Simulation summary

formula; case; method; remark; isotropic ¹³C hyperfine coupling a [MHz]; axial ¹³C hyperfine coupling b (A∥ = a + 2b) [MHz]
4H-carborundum; B_Si, 4H polytype, charge 0, spin 1/2, on the hexagonal site of Si, about Cs symmetry, nucleus: C with 1 B at 1.65 Å and 3 Si at 1.91 to 1.92 Å, 3.12 Å from the atom with the most spin, mean of 2 alike; r2SCAN on HSE06 geometries; in a test radical the isotropic part was over 25% off the all-electron value; 11.4; 4.68